r2SCAN+rVV10 gives the (11-20) facet of La₂LuScO₆ (lanthanum lutetium scandium oxide) (space group P3m1, No. 156) (slab thickness = 3.7 Å) a surface formation energy of 0.93 J/m2.